First-principles data

Fm-3m CsH (110) covered by P21/m MoTe2 (001) | r2SCAN+rVV10 (remark: this method failed a lab check: work of separation) | work of separation per unit area: 0.30 J/m²
Fd-3m TiW(110) [bcc (110)] on Fm-3m HfO2(110) | r2SCAN+rVV10 (remark: this method failed a lab check: work of separation) | work of separation per unit area: 2.21 J/m²